Within PBE+D3, BiCsF$_{6}$ [R$\bar{3}$] (+1% biaxial strain in the (0001) plane, other dimensions held) is found to have a computed energy band gap of 2.90 eV. Within r2SCAN, W3P [I-42m] is found to have an enthalpy of formation of -0.10 eV atom⁻¹.